Computed values

FNa$_5$Nd$_4$O$_{16}$Si$_4$ (I$\bar{4}$), zirconium on the neodymium site ($\mathrm{Zr_{Nd}}$) by HSE06 hybrid DFT (remark: 4f levels left out) → transition level above valence band (+1/0) 5.22 eV, transition level below conduction band (+1/0) 1.10 eV